Computed values

When the vacancy-hafnium pair (V<sub>O</sub>–Hf<sub>Si</sub>) in α-quartz SiO<sub>2</sub> [P3<sub>2</sub>21] (spin state with total moment 0 μB for defect charge 0 and 1 μB for defect charge -1) is calculated with DD-r2SCAN (remark: the same atoms are lower as another defect), the mass-weighted displacement ΔQ between the charge states (0/-1) is 2.34 amu^½ Å and the largest displacement of an atom between the charge states (0/-1) is 0.20 Å.
We ran HSE06 on hydrogen at an interstitial site near the junction of monoclinic-phase HfO<sub>2</sub>(001) and amorphous SiO<sub>2</sub> (inside the monoclinic HfO<sub>2</sub> layer, 5.6 Å away from interface 2, 1-fold coordinated by O at charge +1 and 3-fold by Hf at charge -1) (remark: one site in one model; its depth differs with its charge; this method missed its lab check; includes rebonding) and found that its mass-weighted displacement ΔQ between the charge states (+1/-1) is 6.6 amu^½ Å.
When lithium at the indium position (Li<sub>In</sub>) in zinc-blende InP (spin state with total moment 1 μB for defect charge -1 and 0 μB for defect charge -2) is calculated with DD-r2SCAN, the mass-weighted displacement ΔQ between the charge states (-1/-2) is 2.36 amu^½ Å and the largest displacement of an atom between the charge states (-1/-2) is 0.16 Å.
When Na on Hf's site in monoclinic HfO2 [P21/c] (net spin 3 μB at charge +2 and 2 μB at charge +1) is calculated with HSE06 (remark: the spin is unsure; the same atoms are lower as another defect), the mass-weighted displacement ΔQ between the charge states (+2/+1) is 3.37 amu^½ Å and the largest displacement of an atom between the charge states (+2/+1) is 0.20 Å.
When osmium at the silicon position (Os<sub>Si</sub>) in 4H-SiC (Si_k site, net magnetic moment 2 μB when the charge is +2 and 1 μB when it is +1) is calculated with HISS, the mass-weighted displacement ΔQ between the charge states (+2/+1) is 0.56 amu^½ Å and the largest displacement of an atom between the charge states (+2/+1) is 0.04 Å.
We ran HISS on antimony at the gallium position (Sb<sub>Ga</sub>) in wurtzite GaN (spin state with total moment 1 μB for defect charge +1 and 0 μB for defect charge 0) and found that its mass-weighted displacement ΔQ between the charge states (+1/0) is 4.25 amu^½ Å and its largest displacement of an atom between the charge states (+1/0) is 0.70 Å.
We ran r2SCAN on nitrogen at the oxygen position (N<sub>O</sub>) in B4 ZnO (spin state with total moment 2 μB for defect charge +1 and 1 μB for defect charge 0) (remark: one charge is never the lowest (negative U); one charge would lose its carrier to a band) and found that its mass-weighted displacement ΔQ between the charge states (+1/0) is 1.40 amu^½ Å and its largest displacement of an atom between the charge states (+1/0) is 0.06 Å.
When Bi on Si's site in β-Si3N4 [P63/m] (net spin 1 μB at charge -2 and 0 μB at charge -3) is calculated with r2SCAN (remark: it has rearranged away from the named sites), the mass-weighted displacement ΔQ between the charge states (-2/-3) is 3.93 amu^½ Å and the largest displacement of an atom between the charge states (-2/-3) is 0.68 Å.